r2SCAN+U and HSE06 run on Cr1 O6 Sr2 Zr1 (I4/m) finished: highest polar longitudinal frequency = 788 cm-1
r2SCAN and r2SCAN+rVV10 run on Al2 H4 O9 Si2 (P1) finished: highest polar longitudinal frequency = 3838 cm-1
r2SCAN and r2SCAN+rVV10 run on Pd1 S2 (C2/m) finished: highest polar longitudinal frequency = 416 cm-1
r2SCAN meta-GGA run on B3 Ba1 Li1 S6 (Cc) finished: highest polar longitudinal frequency = 957 cm-1
PBEsol+U run on double perovskite Sm2MgIrO6 finished: highest polar longitudinal frequency = 668 cm-1
r2SCAN meta-GGA run on Ag2 S2 Se2 Si1 Sr1 (C2) finished: highest polar longitudinal frequency = 532 cm-1
r2SCAN meta-GGA run on La2 S5 Zr1 (Pnma) finished: highest polar longitudinal frequency = 342 cm-1
r2SCAN meta-GGA run on O6 Ta2 Zn1 (Imm2) finished: highest polar longitudinal frequency = 953 cm-1
r2SCAN meta-GGA run on Ba2 Nb2 O10 Te1 (Pbca) finished: highest polar longitudinal frequency = 886 cm-1
r2SCAN meta-GGA run on Ca3ZnGe5O14 (P321) finished: highest polar longitudinal frequency = 870 cm-1
r2SCAN meta-GGA run on alpha-NaVO3 finished: highest polar longitudinal frequency = 1027 cm-1
r2SCAN meta-GGA run on YOF (Pnma) finished: highest polar longitudinal frequency = 591 cm-1